Simulation summary

compound & theory & remark & ΔE‡ from the separately adsorbed reactants [eV] \\
\hline
reaction Al(CH3CH(CH2)CH3)3Cl* + Ti(N(CH3)2)2Cl* → Ti(CH3CH(CH2)CH3)(N(CH3)2)2Cl* + Al(CH3CH(CH2)CH3)2Cl* on Al-terminated γ-TiAl(110) & optB88-vdW//rev-vdW-DF2 & the same calculation in rev-vdW-DF2 missed its lab check; a lower minimum lies just before the saddle & 1.56 \\